formula	symmetry	case	functional	remark	result
U$_{2}$Co$_{2}$Al (100) surface	P4/mbm	t$_{film}$ = 10.5 Å	LDA	-	total magnetic moment per atom 0.3 μB/atom
TiCoAs (010) surface	Pnma	t$_{film}$ = 5.5 Å	SevenNet-l3i5 (machine-learned potential)	-	surface energy 1.7 J/m²
YSc$_{2}$In$_{3}$N$_{6}$	Pmmm	substitutional Si impurity at the N site (Si$_{N}$) (next to 4 In and 2 Sc), substituted fraction x = 1/24	r²SCAN	-	a-axis length 3.305 Å; lattice constant b 4.766 Å; cell parameter along the c axis 9.922 Å; average distance from the dopant site to its 6 nearest neighbors 2.547 Å; change in average atomic volume 3.455 %
Ga5AlP4As2	Cm	(010) surface, 5.8 Å film	optB88-vdW	doubtful: it includes the strain energy of another functional's geometry	surface energy 0.9 J/m²
ordered Ga$_{0.6}$Al$_{0.4}$P$_{0.8}$Sb$_{0.2}$	Imm2	-	HSE	-	a-axis length 3.963 Å; lattice constant b 3.965 Å; cell parameter along the c axis 28.00 Å
LiNbO3-type ZnTiO3	R3c	Fe substituting for Ti, 1 in 8	HSE	-	calculated HOMO-LUMO gap 2.287 eV; net μ$_{spin}$ per cell 2 Bohr magnetons; largest local magnetic moment (spin contribution) 2.146 Bohr magnetons
CuIrS$_{2}$ (100) surface	P2$_{1}$/m	t$_{film}$ = 11.8 Å	HSE12	-	electron affinity (EA) 4.0 eV
TiMo$_{3}$Se$_{4}$Te$_{4}$	P3m1	-	HSE	-	calculated HOMO-LUMO gap 0.027 eV
Sr$_{2}$Au$_{3}$Ga	Pmm2	substitutional Al impurity at the Ga site (Al$_{Ga}$), substituted fraction x = 1/4	GGA-PBEsol	-	N(E) within ~0.4 eV of E$_{F}$ 0.520 states/eV per atom
TaWMo$_{3}$S$_{10}$	Cm	-	r2SCAN+D3(BJ)	-	N(E) within ~0.4 eV of E$_{F}$ 0.220 states/eV per atom
Zr$_{2}$AuAg (110) surface	P4/mmm	t$_{film}$ = 4.3 Å	WC	-	workfunction 3.7 eV
PtPdCu$_{2}$ (110) surface	Fm$\bar{3}$m	t$_{film}$ = 10.5 Å	HSE	-	workfunction 5.3 eV
Sr$_{3}$Si$_{2}$As$_{4}$ (001) surface	C2/c	t$_{film}$ = 12.4 Å	HSE	doubtful: it includes the strain energy of another functional's geometry	surface energy 0.4 J/m²
Sc$_{2}$RuCo	Fm$\bar{3}$m	-	r²SCAN	-	N(E) within ~0.2 eV of E$_{F}$ 0.514 states/eV per atom; ⟨v$_{F}$⟩ 6.222 10⁵ m/s
YSc7N8	Pmmm	Al substituting for Sc (site 3 of 4), 1 in 14	GGA-PBEsol	-	ΔE$_{sub}$ 2.5 eV
UNi$_{4}$In	F$\bar{4}$3m	substitutional Cd impurity at the In site (Cd$_{In}$), substituted fraction x = 1/4	LDA+SOC	doubtful	N(E) within ~0.4 eV of E$_{F}$ 1.416 states/eV per atom; net μ$_{spin}$ per cell 0.070 Bohr magnetons
TiAl$_{3}$	I4/mmm	substitutional Hg impurity at the Al site (Hg$_{Al}$) (site 1 of 5), 8.33% Hg substitution	r2SCAN+SOC	-	N(E) within ~0.4 eV of E$_{F}$ 0.409 states/eV per atom
Zr$_{4}$RuAlC$_{2}$ (11$\bar{2}$0) surface	P$\bar{6}$m2	t$_{film}$ = 8.1 Å	PET-OMat-S (machine-learned potential)	-	surface energy 1.7 J/m²
Ti$_{3}$NbC$_{2}$N$_{2}$	R3m	-	PET-MAD-S 1.6 (machine-learned potential)	-	heat of formation -1.4 eV/atom
Nb3B2	P4/mbm	Mn substituting for Nb (12-fold site), 4.17% Mn	HSE	-	N(E) within ~0.4 eV of E$_{F}$ 0.240 states/eV per atom
Y$_{6}$MoO$_{12}$	R$\bar{3}$	substitutional P impurity at the O site (P$_{O}$) (next to 4 Y), substituted fraction x = 1/36	r²SCAN	doubtful	largest local magnetic moment (spin contribution) 0.582 Bohr magnetons
Zr$_{2}$PdNi$_{2}$	-	(100) film, film thickness ~10 Å, plane indexed on the ordered lattice, Fe replacing the outermost Ni atoms	GGA-PBEsol	-	workfunction 3.8 eV
Ti3VGe4Si4	C2	neutral Ge vacancy (next to 3 Ge, 2 Si, 2 Ti and 3 V), 36-atom cell, from the pure elements	LDA	doubtful: it includes the strain energy of another functional's geometry	defect formation energy 2.0 eV
Te3As4	C2/m	neutral As interstitial, 42-atom cell	HSE06+D3(BJ)	-	N(E) within ~0.4 eV of E$_{F}$ 0.259 states/eV per atom